Computed values

formula, case, functional, remark, C_Q (e²qQ/h) of ¹¹⁵In [MHz], quadrupolar asymmetry
a-InGaZnO4 obtained at a quenching rate of 270 K ps⁻¹, "In atom (bonded to 6 O at 2.11 to 2.41 Å), non-defective cell, melt-quench realization 7", r²SCAN, "such values missed their lab check, which had only other elements; a learned potential made the glass; the sign means little, as η is near 1", 167, 0.94